Compound, Symmetry, System, Method, Remark, Mean atomic volume [Å³/atom]
AuRbClF₂, C2/m, -, PET-MAD-S 1.6 (machine-learned potential), doubtful: it relaxed to a cell whose proportions differ from the given one's by over 8%, 23.9
Cu₃Si, I4/mmm, -, r2SCAN, -, 11.6
ordered InSe₀.₅S₀.₅, Cm, -, rev-vdW-DF2, -, 25.5
ordered Ge₀.₅Si₂.₅C, Amm2, at 1.5 GPa, HSE06, -, 14.9
Tl₂MgSeSTe₂, P1, -, LDA, -, 30.4
MoTeSe, Cm, -, LDA, -, 22.5
YLaO₄, Cm, -, PET-OMat-S+D3(BJ) (machine-learned potential), -, 14.1
ordered CaMgSe₀.₅S₁.₅, Amm2, -, LDA, -, 21.6